First-principles data

low-density amorphous InGaZnO₄ (5.53 g/cm³), Zn atom (bonded to 4 O at 1.94 to 2.04 Å) (the 2nd highest in coupling of 3 such), defect-free, quenched sample 1
functional: r2SCAN with semicore states
remark: such values missed their lab check; a learned potential made the glass
⁶⁷Zn C_Q: 14.1 MHz